Calculated properties

With r2SCAN+D4, we obtain for an atomically thin sheet of BaBi2F12 (#2) (1L nanosheet) a mean electron effective mass of 1.29 electron masses.

With N12, we obtain for Hg2Al5In3Sb8Te2 (Pm) a mean electron effective mass of 0.03 electron masses.

Calculations on MgHgZn2TeSe3 (#1) with DFT-r2SCAN yield a mean electron effective mass of 0.12 electron masses.

With HISS, we obtain for Li2PtO3 (C2/m) a mean electron effective mass of 1.30 electron masses.

With DFT-r2SCAN, we obtain for KRbLi2Te2 (#99) a mean electron effective mass of 0.27 electron masses.

Calculations on an atomically thin sheet of Mg2Al2Se3Te2 (#164) (1L nanosheet) with PBEsol+D3(BJ) yield a mean electron effective mass of 0.26 electron masses.

With optB88-vdW, we obtain for a sheet of InBiS (C2/m) (1 layer) a mean electron effective mass of 0.22 electron masses.

With r2SCAN-L, we obtain for Li2BrI (I-42d) a mean electron effective mass of 0.40 electron masses.